Calculated properties

* SrHgHf2O6 (space group R32): DFT (PBE) atomic volume 13.7 Å3/atom
* NaFeMoO5 (space group C2/c): DFT (r2SCAN) atomic volume 13.1 Å3/atom
* K2LiInSb2 (space group P-4m2): DFT (PBE) atomic volume 32.2 Å3/atom
* LaNi4CuSb3 (space group Cmcm): DFT (r2SCAN) atomic volume 17.9 Å3/atom
* KCu2VS4 (space group Ama2): DFT (r2SCAN) atomic volume 22.1 Å3/atom
* AlSbTeSe2 (space group Pnma): r²SCAN+rVV10 atomic volume 26.4 Å3/atom
* Rb3VCl6 (space group R-3m): r²SCAN+U atomic volume 33.4 Å3/atom
* ScNiAs (space group Pnma): DFT (r2SCAN) atomic volume 15.2 Å3/atom
* Na5AuAs2 (space group P63/mmc): DFT (r2SCAN) atomic volume 24.8 Å3/atom
* Rb4Au3I7 (space group R3m): DFT (PBE) atomic volume 70.9 Å3/atom
* PdSi2O6 (space group C2/m): r²SCAN+rVV10 atomic volume 12.1 Å3/atom
* CsCr3OS4 (space group C2/m): DFT (r2SCAN) atomic volume 21.1 Å3/atom